rev-vdW-DF2 predicts that Ti(OiPr)4 adsorbed on bare Pd(111) (0.61 intact molecules per nm²) (remark: the same calculation in r2SCAN+rVV10 missed its lab check) has an adsorption energy (negative if bound) of -1.90 eV.

PBEsol on HSE06 geometries predicts that a Be-for-Ga substitution next to a Mn-for-Ga substitution (Be_Ga–Mn_Ga) in wurtzite GaN (charge -1, spin 2, about Cs symmetry, nucleus: Be with 4 N at 1.82 to 1.83 Å, part of the defect, 3.13 Å from the atom with the most spin) has an isotropic ⁹Be hyperfine coupling a of -0.85 MHz, an axial ⁹Be hyperfine coupling b (A∥ = a + 2b) of -0.35 MHz, a quadrupole coupling eQVzz/h of ⁹Be of 0.11 MHz and a net spin on the atom (in its Voronoi cell) of 0.015 electrons.

HSE06 ΔSCF on r2SCAN+rVV10 geometries gives a C atom (in C16H41HfN4; bonded to 2 H, N and C; one of 8 alike) of reacted Hf(NEt2)4 (turned into C16H41HfN4 (with H from the slab, on O)) on silicon (100) surface (2×1) whose dimers each carry one hydrogen atom and one OH group, with all the groups on the same side of the row (at a coverage of 0.42/nm²) (remark: its lab check passed, but had no case like this; the surface is metastable, as it has a lower form; other products may be lower) a core-level C 1s binding energy (from the vacuum level of the adsorbate-free surface, calibrated to one measured line) of 290.01 eV.

r2SCAN+rVV10 gives Y- and V-codoped o-HfO2 (Pca2₁), Y at 9.38% and V at 9.38% of the cation sublattice (0 GPa, one Hf26Y3V3O64 quasirandom supercell, spatially uniform +P to −P switching, cross-plane oxygen motion through Pbcm) (remark: not checked against measurements) a switching barrier of 120.4 meV per formula unit, an energy of the reversed state relative to the start, with the dopants left in place of 8.3 meV per formula unit and a spontaneous polarization (half the charge switched along c) of 80.2 μC/cm².

LAK ΔSCF on r2SCAN geometries gives a Ga atom (neighbours O at 1.90, 1.90, 1.90 and 2.14 Å; H at 1.68 Å; nearest metal Zn at 2.85 Å; 1.68 Å from the defect) at interstitial H (charge -1; as H on metal; nearest metals Ga at 1.7 Å, Zn at 1.9 Å, Zn at 2.6 Å, Ga at 3.1 Å and Ga at 3.3 Å) in In-Ga-Zn oxide (amorphous, 1:4:1 metal atomic ratio) (remark: not checked against measurements; a learned potential made the glass; usually not the lowest form at this charge; without the cell's charged background, about 0.2 eV higher per unit of positive charge) a core-level Ga 2p binding-energy shift (relative to its element's mean in the defect-free film) of -0.02 eV.

ωB97M-V/SMD//B3LYP-D4 gives the second transition state in the aqueous cleavage of the Si-N bond of Si(NHSiH3)2(OH)-NHSiH3 (a cluster model of silicon nitride) by HO2⁻ (keeping its O-O bond) (3 further explicit waters, etchant at 1 mol/L, associative path; at this point: H transfer) a Si-N Wiberg bond order (bond to the leaving group) of 0.75, an intrinsic atomic orbital charge on the central Si of 1.73 e and an intrinsic atomic orbital charge on the leaving N of -1.16 e.

LAK on r2SCAN geometries predicts that an O atom (neighbours Ga at 1.86 Å (which has 4 O), Ga at 1.93 Å (4 O), Ga at 1.97 Å (4 O); 1.86 Å from the defect) at an O vacancy (charge +2; the missing O was bonded to 2 Ga and 1 Zn; nearest metals Ga at 2.0 Å, Ga at 2.4 Å, Zn at 2.7 Å, Ga at 3.5 Å and Ga at 3.7 Å) in amorphous Ga-Zn-O with Ga:Zn = 1:1 (remark: such values missed their lab check; a learned potential made the glass) has a quadrupole coupling C_Q of ¹⁷O of 5.64 MHz and a field-gradient asymmetry η of 0.02.

HSE06 gives a C-for-O substitution next to a Cu interstitial (C_O–Cu_i) in alpha-quartz SiO2 in P3221 (total magnetic moment 2 μB for q = +1 and 1 μB for q = 0) (remark: the spin is unsure; one vibration describes it poorly; such values missed their lab check) a Huang Rhys factor (charge +1, from the geometry of charge 0) of 51, an effective phonon energy (charge +1, along the +1/0 configuration coordinate) of 15 meV, a Huang Rhys factor (charge 0, from the geometry of charge +1) of 85, an effective phonon energy (charge 0, along the +1/0 configuration coordinate) of 13 meV, an emission width at 0 K (electron capture at charge +1) of 0.53 eV and an emission width at 0 K (hole capture at charge 0) of 0.49 eV.

r2SCAN+rVV10 predicts that the band of the skeletal bend at C bonded to O and W (mixed with the skeletal bend at W bonded to four C and four Ru; the higher in wavenumber of 2 such; 2 modes per cell) at the reacting site after the step W(CO)5* → W(CO)4* + CO* (earlier: W(CO)6 dissociates at its bond to CO) on pristine Ru(0001) slab (computational cell 1.0 nm² in area) (remark: not checked against measurements; the product may have lower forms) has an infrared intensity (per cell, field normal to the surface) of 2.4 km/mol.

PBEsol predicts that layered hexagonal (held flat) GaN with In on 8.33% of the cation sites (clamped to the wurtzite phase's (0001) plane at 0% biaxial strain, one quasi-random Ga44In4N48 cell) (remark: not checked against measurements) has an energy relative to the wurtzite film of 542.0 meV per formula unit.

DD-PBE0 on HSE06 geometries gives a Sc-for-Hf substitution next to a Ta-for-Hf substitution (Sc_Hf–Ta_Hf) in monoclinic HfO2 (charge +1, spin 1/2, about C1 symmetry, nucleus: O with 3 Hf at 2.04 to 2.15 Å, 2.76 Å from the atom with the most spin) an isotropic ¹⁷O hyperfine coupling a of -8.28 MHz, an axial ¹⁷O hyperfine coupling b (A∥ = a + 2b) of -9.72 MHz, a quadrupole coupling eQVzz/h of ¹⁷O of -1.24 MHz and a net spin on the atom (in its Voronoi cell) of 0.056 electrons.

ωB97M-V/C-PCM//B3LYP-D4 predicts that the aqueous-phase reaction between S(O)2(OH)(OOH) and GeH4 forming H2SO4 and GeH3(OH) (in pure water, 1 M undissociated molecules, continuum solvation only) (remark: checked against only a few measurements) has a Gibbs energy of reaction at 25 °C of -369.5 kJ/mol.

rev-vdW-DF2 gives SiHCl2 adsorbed on Ru/Si-terminated CsCl-type RuSi(110) precovered with 12.3 F per nm² (0.97 nm² cell) (remark: the surface itself rearranges; the layer rearranges into a lower form than its reference; an adsorbed state may be short-lived; the layer has a lower arrangement that the search missed; may include a further rebuilding of the surface) a net Bader charge on the adsorbate of 0.29 e, a work function change on adsorption of -0.50 eV and a highest harmonic wavenumber of the adsorbate of 1796 cm-1.

HSE06 ΔSCF on r2SCAN+rVV10 geometries gives a C atom (bonded to 3 C) of intact adsorbed Pt(MeCp)Me3 on amorphous InGaZnO4 surface at a coverage of 6.9 OH per nm² (at a coverage of 0.86/nm²) (remark: its lab check passed, but had no case like this; one small patch, and a learned potential made the glass; the surface is metastable, as it has a lower form; partly dissociated, with a bond stretched by over 18%; a bond of the surface opens) a core-level C 1s binding energy (from the vacuum level of the adsorbate-free surface, calibrated to one measured line) of 288.99 eV.

DD-RSH-CAM gives an In-for-Ti substitution (In_Ti) in rutile (TiO2) (remark: set by a bond between the host's own atoms, which hardly bind the guest; this method missed its lab check) a transition level above valence band (+1/-1) of 0.83 eV and a transition level below conduction band (+1/-1) of 3.28 eV.

ωB97M-V/SMD//B3LYP-D4 gives the aqueous cleavage of the Al-N bond of AlCl2(H2O)-NHAl(OH)2(H2O) (a cluster model of AlN) by water (3 further explicit waters, in pure water, hydrolysis) (remark: this method missed its lab check; the metal has fewer neighbors than in many solids, so may react far more easily than its film; the metal may hold too few waters; ωB97M-V's barriers on metals are below measured ones; forms with a further bridge, which can be much lower, were left out) a Gibbs energy barrier at 25 °C (largest rise from the reactants or any minimum reached first) of 62.2 kJ/mol and a log10 of the Eyring rate per bond in s⁻¹ (25 °C, in pure water) of 1.9.

r2SCAN with semicore states gives a Ga atom (bonded to 4 O at 1.82 to 1.90 Å) (the highest in coupling of 4 such) in amorphous Ga-Zn-O with Ga:Zn = 2:1 (sample 7, generated by quenching, no defect introduced) (remark: such values missed their lab check; a learned potential made the glass) a quadrupole coupling C_Q of ⁷¹Ga of 18.6 MHz.

HSE06 on r2SCAN geometries gives a Zn atom (bonded to 4 O and 1 H; to 4 O without the defect; 1.76 Å from the defect) at interstitial H (charge -1; as H on metal; nearest metals Zn at 1.7 Å, Zn at 1.8 Å, Zn at 2.2 Å, Zn at 2.7 Å and Zn at 2.7 Å) in amorphous In-Zn-O with In:Zn = 1:5 (remark: such values missed their lab check; a learned potential made the glass; usually not the lowest form at this charge) a quadrupole coupling C_Q of ⁶⁷Zn of 18.9 MHz.

r2SCAN predicts that an added fluorine atom in amorphous Al60Ti40 (mean of all supercells, at the rate-limiting saddle of the lowest-barrier percolating path) (remark: a learned potential made the glass) has a distance from F to the nearest host atom of 1.92 Å and a coordination number of F of 3.7.

optB88-vdW//rev-vdW-DF2 gives SiH2I adsorbed on Si-terminated Mo3Si(110) precovered with 7.4 Br per nm² (1.35 nm² cell) (remark: the same calculation in rev-vdW-DF2 missed its lab check on clean surfaces; the layer rearranges into a higher form than its reference, and a lower one may exist) a formation energy (against SiH4(g), HI(g) and H2(g)) of -0.36 eV.

rev-vdW-DF2//r2SCAN+rVV10 predicts that the reaction TiCl4 → TiCl3* + Cl* (dissociative adsorption) on bare WO3(001) in the monoclinic phase (slab model with a 1.08 nm² lateral cell) (remark: r2SCAN+rVV10 missed its lab check on barriers) has an activation barrier (from the adsorbed state) of 0.41 eV, a transition-state energy (relative to the separated reactants) of -0.42 eV, a reverse barrier of 0.11 eV and an overall barrier (largest rise from any state to a later one) of 0.41 eV.

ωB97X-D3(BJ) predicts that the homogeneous gas-phase protolytic reaction between In(OH)Cl2 and H2O producing In(OH)2Cl and HCl has a reaction entropy at 298 K and 1 bar of -9.8 J/(mol K) and a zero-point contribution to the reaction enthalpy of -6.6 kJ/mol.

transition-state theory on ωB97M-V//r2SCAN+rVV10 predicts that the ligand transfer F* + BBr3 → Br* + BFBr2, which hands Br to a top Ga atom (originally bonded to 5 F) on GaF3(01-12) surface at its five-coordinated site (periodic surface cell, 2.01 nm² in area) (remark: r2SCAN+rVV10 missed its lab check on barriers; a lower path may exist; the products lie above the transition state; the saddle may be that of another motion) has a log10 of the rate constant of crossing the barrier in s⁻¹ (from the adsorbed state, 150 °C) of 11.6, a log10 of the rate constant of crossing the barrier in s⁻¹ (from the adsorbed state, 250 °C) of 11.9 and a log10 of the rate constant of crossing the barrier in s⁻¹ (from the adsorbed state, 350 °C) of 12.0.

HSE06 (partly with r2SCAN force constants) + T-matrix gives Ti on Si's site in β-Si3N4 in P63/m (neutral) (remark: not checked against measurements; this method makes the pure crystal's conductivity far too high) a lowest resonant phonon-scattering frequency (sharp or broad, from the scattering phase shifts) of 6.6 THz.

r2SCAN predicts that a near-interface O vacancy at SiO2 on fully relaxed Si0.25Ge0.75(001) (1.4 Å into the amorphous SiO2 from interface 1, total charge 0, reaction: Si-Si + H2 → Si-H + H-Si) (remark: one path at one site in one model; the products have a lower arrangement; not checked against measurements) has an energy of the final state relative to the neutral site alone and H2 in the gas of 0.78 eV.

ωB97M-V//ωB97X-D3(BJ) predicts that the oxidative addition reaction IrCl3 + H2O → IrH(OH)Cl3 in the gas phase (remark: this method missed its lab check on activation energies; strong spin-orbit coupling is left out) has an activation enthalpy at 298 K (from separated reactants, triplet path) of 65.0 kJ/mol.

transition-state theory on HSE06-D3(BJ)//r2SCAN+rVV10 with a CCSD(T) cluster correction predicts that the etch step (*C)2(*CH)CH + H2O(g) → (*C)(*CH)CH(OH) + *CH (H2O breaking the C-C back bond) on diamond(100)-(2×1), with one H on each dimer atom (1.01 nm² cell) (remark: r2SCAN+rVV10 missed its lab check on barriers) has a log10 of the rate of crossing the barrier in s⁻¹ (from the gas at 1 Torr, per free site, 25 °C) of -89.3, a log10 of the rate of crossing the barrier in s⁻¹ (from the gas at 1 Torr, per free site, 250 °C) of -49.6, a log10 of the rate of crossing the barrier in s⁻¹ (from the gas at 1 Torr, per free site, 600 °C) of -28.4 and a log10 of the rate constant of crossing the barrier in s⁻¹ (from the adsorbed state, 25 °C) of -83.0.

rev-vdW-DF2 gives CH3OH(ads) → CH2OH(ads) + H(ads) on MeCp-covered Rh(111) (1.9 MeCp/nm²) (slab area 1.57 × 10⁻¹⁴ cm² per cell) (remark: this method missed its lab check on clean surfaces' barriers; any barrier to entering the layer is left out) an energy of the transition state relative to the gas-phase reactant of 0.09 eV.

r2SCAN-D4//ωB97X-D3(BJ) predicts that the insertion reaction CrO2Cl2 + SiF2 → CrO2(SiClF2)Cl in the gas phase (remark: the same calculation in ωB97M-V missed its lab check on transition metals' reaction enthalpies; a species has a lower, rearranged form) has a reaction enthalpy at 298 K of -168.3 kJ/mol.

harmonic transition-state theory on rev-vdW-DF2 predicts that the surface step MoOCl4* + H* → MoOCl3* + HCl* on Si-terminated tetragonal MoSi2(112) with 7.3 H per nm² already adsorbed (slab area 1.24 × 10⁻¹⁴ cm² per cell) (remark: this method missed its lab check on clean surfaces' barriers; the layer rearranges into a higher form than its reference, and a lower one may exist; the surface itself rearranges; the barrier may be too low, as DFT didn't follow the whole path; DFT didn't follow the whole path; may be too fast, as any rise to the separated fragments isn't counted; further bonds break past the saddle) has a log10 of the forward rate constant in s⁻¹ (200 °C, per site at unit coverages) of -8.2, a log10 of the forward rate constant in s⁻¹ (300 °C, per site at unit coverages) of -4.5 and a log10 of the forward rate constant in s⁻¹ (400 °C, per site at unit coverages) of -1.8.

B3LYP-D4/C-PCM gives the first transition state in the aqueous cleavage of the Si-H bond of Si-H on the dimer of a nine-atom cage cut from Si(100) and capped with H (a cluster model of silicon) by water (helped by NH3) (3 further explicit waters, etchant at 1 mol/L, associative path; at this point: Si-O forms and H transfer) a Si-H distance (bond to the leaving group) of 1.484 Å, a magnitude of the imaginary frequency of 133 cm-1, a Si-O distance (forming bond) of 2.258 Å and an angle between the forming bond and the bond to the leaving group of 79 degrees.

r2SCAN+rVV10 predicts that the reaction YCl2* + F* + HCl(g) → YCl3* + HF(g) at the added Y atom (originally bonded to 6 F) on YF3(010) with one added YF3 unit (1.66 nm² cell) (remark: not checked against measurements; a state may be metastable) has a reaction energy of the ligand's uptake of 0.26 eV.